DFT results

## Zn0.67Mg0.33O (wurtzite), Ge content 4.17% of cation sites, compensating cation vacancies 4.17% of cation sites, unstressed, disorder represented by a single Zn28Mg16Ge2O48 quasirandom cell
HSE06 results
remark: not checked against measurements
stiffened longitudinal acoustic velocity along c: 6.37 km/s